DFT results

crystal & space group & theory & effective mass of electrons [mₑ] \\
\hline
PaKS$_{3}$ & R$\bar{3}$, No. 148 & r2SCAN+rVV10 & 24.00 \\
AgBSe$_{2}$ & P$\bar{1}$, No. 2 & r2SCAN+rVV10 & 0.50 \\
MnGe3Cl8 & P1 & r2SCAN+U+rVV10 & 0.84 \\
CrCuO$_{4}$ & Imma, No. 74 & r2SCAN+rVV10 & 5.30 \\